Computed values

When a sheet of Hf3ZrS5Se3 (Pm) (2 layers) is calculated with HSE06@PBE, the electron affinity is 4.84 eV.

When Ru2Fe4Co5Ni (I4/mmm) is calculated with DFT (PBEsol), the volume is 11.0 Å³/atom.

We ran r2SCAN meta-GGA on a N-on-O substitution (site 1 of 5) in In2GeSiO7 (Cm) (1 in 21) and found that its lattice constant a is 6.704 Å, its lattice constant b is 8.752 Å, its lattice constant c is 4.842 Å, its mean distance from the doped site to its nearest neighbour is 1.822 Å and its change in volume per atom is 0.837 %.

When a Ge-on-Al substitution in a sheet of AlS (aluminium monosulfide) (1 in 18) is calculated with HSE06 hybrid DFT, the calculated widest gap near the Fermi level is 2.628 eV and the largest spin moment on one atom is 0.159 μB.

When HgMg2ZnS2Te2 (P1) is calculated with HSEsol (remark: doubtful: it includes the strain energy of another functional's geometry), the energy of mixing from HgZn3S2Te2 and HgMg3S2Te2 in the Cm structure is 28.23 meV/atom.

We ran DFT (PBE) on a neutral O interstitial in MgCu2 (Fd-3m) (24-atom cell, Mg-rich) and found that its formation energy is -1.92 eV.

When the (10-10) surface plane of ordered Hf0.5Zr0.5 (R-3m) (6.4 Å film) is calculated with DFT (PBE), the surface energy is 1.60 J/m2.

When Al5Sb2PAs2 (Cm) is calculated with PET-MAD-S 1.6 (machine-learned potential), the formation energy is -0.45 eV/atom.

When In2Ga2AsSb3 (Amm2) is calculated with DFT (PBEsol), the calculated band gap is 0.00 eV.

When RbC8 (rubidium graphite) (P6/mmm) is calculated with DFT-LDA, the bulk modulus is 112 GPa.

When a (001)-oriented film of ordered In0.5Ga0.5Bi (about 15 Å thick, with P for the outermost Bi) is calculated with DFT-LDA, the density of states within about 0.2 eV of the Fermi level is 0.420 states/eV per atom.

When a neutral V vacancy in Ta2V (I4/mmm) (27-atom cell, Ta-rich) is calculated with PET-MAD-S 1.6 (machine-learned potential), the formation energy is 2.50 eV.

We ran DFT (PBE) on Ba3ZrSnO7 (I4mm) and found that its lattice constant a is 4.225 Å and its lattice constant c is 21.80 Å.

We ran PET-OMat-S (machine-learned potential) on the (11-20) surface plane of AgAuSSe (R3m) (4.0 Å film) and found that its surface energy is 0.03 J/m2.

We ran PBE+D3(BJ) on a 2D sheet of CdCl2 (cadmium(II) chloride) (R-3m) (5 layers) and found that its ionization energy is 7.92 eV.

When Cd9ZnHg2S12 (Cm) is calculated with r2SCAN meta-GGA, the mean distance from Zn to its 4 nearest neighbours is 2.357 Å and the mean distance from Hg to its 4 nearest neighbours is 2.580 Å.

We ran HSE06@PBE on the (001) surface plane of rutile stannic oxide (6.4 Å film) and found that its calculated band gap is 2.45 eV. Measurements on SnO2 (P42/mnm) find a band gap of 3.5 eV (n-type electrode).

When In3Al2P2As3 (R3m) is calculated with SevenNet-l3i5+D3(BJ) (machine-learned potential), the elastic constant C44 is 25.92 GPa, the Poisson's ratio (Hill average) is 0.297, the Vickers hardness (empirical estimate) is 4.499 GPa, the longitudinal speed of sound in a polycrystal is 4.766 km/s, the transverse speed of sound in a polycrystal is 2.563 km/s and the elastic Debye temperature is 291.0 K.

We ran PBE+D3(BJ) on the (001) surface plane of theta-aluminium oxide (16.4 Å film) and found that its ionization energy is 6.77 eV.

When the (100) surface plane of Co4Pt2Ni (C2/m) (12.7 Å film) is calculated with optB88-vdW, the net magnetic moment is 1.20 μB/atom.

We ran DFT (PBE) on a 2D sheet of As4P3I3 and found that its calculated band gap is 0.36 eV.

When a 2D sheet of TaMoS2Se2 (Cm) (2 layers) is calculated with PBE+D3(BJ) (remark: doubtful), the work function is 5.67 eV.

When a 2D sheet of BiTeI (bismuth telluride iodide) (P63mc) (4 layers) is calculated with PBEsol+D3 (remark: doubtful), the electron affinity is 3.84 eV.

We ran DFT (PBE) on an Al-on-Si substitution (site 2 of 5) in Si5CGe4 (R3m) (1 in 15) and found that its density of states within about 0.4 eV of the Fermi level is 0.123 states/eV per atom.

We ran r2SCAN+rVV10 on a neutral C antisite on the Si site (site 2 of 4) in CSi4 (C2/m) (30-atom cell) and found that its density of states within about 0.4 eV of the Fermi level is 0.069 states/eV per atom.

We ran DFT-LDA on CaSn2CuO4 (P4mm) (remark: doubtful) and found that its density of states within about 0.4 eV of the Fermi level is 0.246 states/eV per atom.

When ScAlO3 (scandium orthoaluminate) (R-3) is calculated with rigid-ion Morse (force field), the shear modulus (Hill average) is 104.1 GPa, the Young's modulus (Hill average) is 272.6 GPa, the elastic constant C11 is 406.6 GPa, the elastic constant C12 is 158.8 GPa, the elastic constant C13 is 152.2 GPa and the elastic constant C33 is 400.4 GPa. Experiment gives ScAlO3 (perovskite, Pnma) a shear modulus of 140 GPa (isotropic aggregate value).

When the (010) surface of InGaAl2N4 (Cm) (6.5 Å film) is calculated with PET-OMAD-S+D3(BJ) (machine-learned potential), the surface energy is 2.21 J/m2.

We ran r2SCAN meta-GGA on the (10-10) surface plane of ordered Hf0.5Zr0.5C (R-3m) (3.8 Å film) and found that its calculated band gap is 0.56 eV.

When the (11-20) surface of WRu (R-3m) (8.3 Å film) is calculated with DFT (PBEsol), the calculated band gap is 0.00 eV. Experiment gives bulk WRu (phase not stated) a band gap of 0 eV (a metal, no gap).

We ran r2SCAN meta-GGA on ordered Zr0.5Ti0.5O2 (P21) and found that its lattice constant a is 4.984 Å, its lattice constant b is 5.069 Å, its lattice constant c is 5.159 Å, its density is 5.241 g/cm³, its mean distance to the nearest neighbour is 1.992 Å and its β of the conventional cell is 99.11 °. Experiment gives Zr0.5Ti0.5O2 (orthorhombic, Pbcn) a density of 5.15 g/cm³ (theoretical density from unit cell).

We ran DFT (PBE) on the (100) surface plane of GePb2 (I-4m2) (7.0 Å film) and found that its surface energy is 0.32 J/m2.